Simulation summary

DD-PBE0 on HSE06 geometries gives a Mo atom occupying a Hf lattice site (MoHf) in m-hafnium(IV) oxide (charge 0, spin 1, about C1 symmetry, nucleus: O with 2 Hf at 2.04 to 2.11 Å and 1 Mo at 2.05 Å, 2.05 Å from the atom with the most spin) an isotropic ¹⁷O hyperfine constant A_iso of 1.55 MHz, a uniaxial hyperfine constant b of the oxygen-17 nucleus (A∥ = a + 2b) of -3.31 MHz, a C_Q(¹⁷O) of -2.99 MHz and a local spin population from Voronoi analysis of 0.077 electrons.
harmonic transition-state theory on RPBE//rev-vdW-DF2 predicts that the reaction Ru(C6H6)(chd)* + O* → Ru(cyclo[CCHCHCHCHCH])(chd)* + OH* on Ru(0001) precovered with 5.0 O per nm² (1.59 nm² cell, chd: 1,3-cyclohexadiene) (remark: the barrier may be too high, as the path starts above the reactants' lowest state; a lower path, on which other bonds change too, may exist; may be too fast, as any rise to the separated fragments isn't counted) has a 200 °C forward rate constant per site at unit coverages, log10(k/s⁻¹) of -0.6, a 300 °C forward rate constant per site at unit coverages, log10(k/s⁻¹) of 1.8 and a 400 °C forward rate constant per site at unit coverages, log10(k/s⁻¹) of 3.5.
r²SCAN+SOC predicts that ScRh6P4 [P-6] (r2SCAN structure) has a Sharvin conductance per unit area through the (0001) plane of 0.351 ×10¹⁵ S/m², a Sharvin conductance per unit area through the (10-10) plane of 0.148 ×10¹⁵ S/m², a Sharvin conductance per unit area through the (11-20) plane of 0.153 ×10¹⁵ S/m² and a Sharvin conductance per unit area through the (10-11) plane of 0.307 ×10¹⁵ S/m².
B2GP-PLYP-D3(BJ)//ωB97X-D3(BJ) gives the reaction GeCl2I2(g) + e⁻ → GeClI2⁻(g) + Cl(g) (remark: not checked against measurements) a thermochemical threshold at 0 K of -0.18 eV.
rev-vdW-DF2 predicts that the band of the antisymmetric Si-H stretch of SiH3 bonded to Ge (2 modes per cell) at the reacting site after the step SiH3Cl(g) → SiH3* + Cl* (at the two atoms of one dimer (bare Ge and bare Ge)) on otherwise H-terminated Si(001)-2×1 (in-plane cell area of 2.4 nm²) (remark: not checked against measurements; the product may have lower forms) has an infrared intensity per cell for polarization perpendicular to the surface of 12 km/mol.
dielectric-dependent range-separated hybrid r²SCAN predicts that vanadium on Hf's site in free-standing monolayer 1T-HfS2 (remark: such values missed their lab check) has a (−1/0) level relative to the valence band maximum of 1.15 eV, a (−1/0) level's depth below the conduction band minimum of 1.91 eV, a (0/-1) charge transition level relative to the vacuum level of -6.35 eV, a (−2/−1) level relative to the valence band maximum of 2.56 eV, a (−2/−1) level's depth below the conduction band minimum of 0.49 eV and a (-1/-2) charge transition level relative to the vacuum level of -4.93 eV.
r²SCAN ΔSCF gives an In atom (neighbours O at 2.10, 2.12, 2.16, 2.19, 2.22 and 2.39 Å; nearest metal In at 3.21 Å) in amorphous InGaZnO4 (defect-free, quenched sample 2) (remark: not checked against measurements; a learned potential made the glass) an indium 3d core-level binding energy minus its mean value in the film without defects of -0.11 eV.
r²SCAN+rVV10 predicts that pseudomorphic Os on Ni(110) (2 monolayers) has an electron work function of 5.26 eV, a min. distance, first deposited layer to substrate nickel atoms of 2.56 Å, a net Bader charge per atom of the first layer of -0.01 e, a top-layer spin magnetic moment per atom (Hirshfeld, absolute value) of 0.23 Bohr magnetons and a d-band center of the top layer relative to the Fermi level of -1.95 eV.